First-principles data

Nb2Mn3Rh [P63/mmc], Cu-on-Rh substitution (Cu_Rh), 1 in 6 by r2SCAN → energy of substitution 0.88 eV
Fe4PdPt4 [I4/mmm] by HISS (remark: doubtful: the cells may be in different spin or electronic states, so their differences needn't come from the stated change) → net magnetization 1.78 μB per atom